Simulation summary

Formula  Symmetry  Case  Method  Result
VMn3Co4  I4/mmm  -  r²SCAN  mean Bader atomic volume of vanadium 9.7 Å^3; mean Bader atomic volume of manganese 11.0 Å^3; mean Bader atomic volume of cobalt 13.0 Å^3
RbCdCrBr6  P312  -  r2SCAN+U+rVV10  volume 33.7 Å³/atom
Mg14ZnCrO16  Pmmm  -  HSE06  largest unsigned sphere-projected magnetic moment among chromium sites 3.16 μB
ordered Ta0.5Nb0.5W  F-43m  -  r²SCAN  interband part of Im ε(ω) at a photon energy of 0.5 eV 45; interband part of Im ε(ω) at a photon energy of 0.75 eV 33; interband part of Im ε(ω) at a photon energy of 1 eV 15; interband part of Im ε(ω) at a photon energy of 1.25 eV 18; interband part of Im ε(ω) at a photon energy of 1.5 eV 22; interband part of Im ε(ω) at a photon energy of 2 eV 21
Co4Ni4Pt5  I4/m  -  r²SCAN  nearest-neighbour Co–Pt distance 2.49 Å; Ni–Ni nearest-neighbor distance 2.49 Å
LaAu5S4  P-1  -  r²SCAN  electron effective mass m* 0.42 m_e
V2WRu  P4/mmm  -  r²SCAN  mean Bader atomic volume of vanadium 9.7 Å^3; mean Bader atomic volume of tungsten 18.1 Å^3; mean Bader atomic volume of ruthenium 18.1 Å^3
TiNiP  P-62m  -  r²SCAN  saturation magnetic polarisation Js 0.14 T; electron spin polarisation at εF 23 %
iron trialuminide (FeAl3)  P42/mnm  57Fe Mössbauer effect  r²SCAN  isomer shift (IS) at the Fe site relative to α-Fe 0.03 mm/s; quadrupole splitting ΔEQ of Fe 0.33 mm/s; electric field gradient Vzz at Fe 1.75 ×10²¹ V/m²; (Vxx − Vyy)/Vzz at the Fe site 0.93
MnSn3(PO4)4  Pm  -  r2SCAN+U  number of electrons in occupied 3d states per Mn atom 5.1; centre of gravity of the occupied Mn 3d states with respect to the top of the valence band -3.05 eV; number of electrons in occupied 5s states per Sn atom 1.1; centre of gravity of the occupied Sn 5s states with respect to the top of the valence band -6.27 eV; number of electrons in occupied 5p states per Sn atom 0.9; centre of gravity of the occupied Sn 5p states with respect to the top of the valence band -6.92 eV
Hf2Ir3Pt3  Pmmm  -  r²SCAN  CIE L* 74; a* value 4; b* -6; CIELAB chroma C* 7
LaMg2Zn2Sn2  R-3m  -  r²SCAN  interband part of Im ε(ω) at a photon energy of 3 eV 18; interband part of Im ε(ω) at a photon energy of 5 eV 4.1
RbKRu2S4  C2  -  HSE06  calculated VBM–CBM gap 0.87 eV
ZrVFe4  F-43m  -  r²SCAN  mean Bader atomic volume of zirconium 13.8 Å^3; mean Bader atomic volume of vanadium 12.6 Å^3; mean Bader atomic volume of iron 14.2 Å^3
YAtCl2  C2/m  -  r2SCAN+rVV10 shifted to the HSE06 gap  long-wavelength refractive index 1.93; electronic part of the relative permittivity (εel) 3.73; optical constant n at 589 nm 1.99; long-wavelength Δn 0.124; Δn at 589 nm 0.150; Abbe number Vd 20
TlBiSnS3  P21/m  -  r2SCAN+rVV10  me*[010] 0.19 m_e; electron mass 9° off the [10−1] direction 0.21 m_e; electron mass 18° off the [101] direction 0.32 m_e